DFT results

EtCOOH adsorbed on Ru(0001), with a quarter layer of O in hcp hollows (2×2) (coverage 0.99 per nm², intact) was studied in rev-vdW-DF2, where its shortest interfacial O-Ru bond, adsorbate O to substrate Ru equals 2.12 angstrom.